First-principles data

Within r2SCAN+rVV10, Sb-121 Mossbauer data on Sr<sub>2</sub>CaSbN (space group P4/mmm) is found to have a Sb Mössbauer isomer shift with respect to InSb of 1.66 mm/s, a signed quadrupole coupling constant (QCC) of Sb of 3.75 mm/s, an antimony electric field gradient (V<sub>zz</sub>) of -8.56 ×10²¹ V/m² and an EFG asymmetry parameter η at the Sb site of 0.00.